{"formula": "BaSe2S", "sg": "P-421m", "xc": "derived from AMSET without the carriers' screening of phonons (r2SCAN's bands fitted to HSE06's, with spin-orbit coupling), and from the phonons' Boltzmann equation (r2SCAN)", "peak n-type ZT at 900 K with the lattice thermal conductivity scaled from 300 K": 0.687}
{"formula": "chalcopyrite MgSiAs2", "sg": "I-42d", "xc": "derived from AMSET without the carriers' screening of phonons (r2SCAN's bands fitted to HSE06's, with spin-orbit coupling), and from the phonons' Boltzmann equation (r2SCAN)", "peak n-type ZT at 900 K with the lattice thermal conductivity scaled from 300 K": 0.303}